Computed values

N1 Ni6 Pd2(111) surface in #225, film thickness 8.4 Å by r2SCAN meta-GGA → vacuum work function 5.2 eV
NbTa4Mo in P-1 by WC → theoretical bandgap 0.0 eV
Al2 Pd1 Sc4 Zn1 in #166, neutral Zn vacancy, 32-atom simulation cell, with respect to the elemental phases by r2SCAN meta-GGA → E$_{form}$ 1.8 eV
Ga1 Mg6 Sn1 in #123, neutral C in an interstitial position, 32-atom simulation cell by HSE06 hybrid DFT → density of states within about 0.4 eV of the Fermi energy 0.318 states/eV per atom
Pt1 Se8 Sn2 Ti1 in #10, neutral Se vacancy (next to 1 Sn and 2 Ti), 24-atom simulation cell, with respect to the elemental phases by SOGGA11 (remark: doubtful: it includes the strain energy of another functional's geometry) → E$_{form}$ 1.0 eV
Au2 Ba2 O1 Sr2 in #139 by TM → density of states within about 0.4 eV of the Fermi energy 0.647 states/eV per atom
Cd5 Se5 Te1 Zn1 in #143, neutral Te-on-Cd antisite defect (site 2 of 3), 36-atom simulation cell, with respect to the elemental phases by optB88-vdW (remark: doubtful: it includes the strain energy of another functional's geometry) → E$_{form}$ 2.9 eV
Au2AgZn in P4/mmm, (110) surface, 8.3 Å film by BEEF-vdW (remark: doubtful) → density of states within about 0.2 eV of the Fermi energy 0.315 states/eV per atom
LaCu2InO4 in P-3m1, neutral Cu-on-La antisite, 32-atom cell by PBEsol+D3(BJ) → total spin moment m$_s$ of the cell 2.001 μ_B, largest single-site spin moment (m$_{max}$) 0.731 μ_B
BaSi$_2$ (barium disilicide) in #166, La substitutional on Ba, substituted fraction x = 1/8 by mBEEF (remark: doubtful) → density of states within about 0.4 eV of the Fermi energy 0.218 states/eV per atom
Pd8In2Bi in P4/mmm, neutral In vacancy, 33-atom cell, from the pure elements by HSE06 hybrid DFT (remark: doubtful: it includes the strain energy of another functional's geometry) → E$_{form}$ 4.0 eV
Cu2CdSiTe4 in Fmm2 by HLE16 → theoretical bandgap 1.1 eV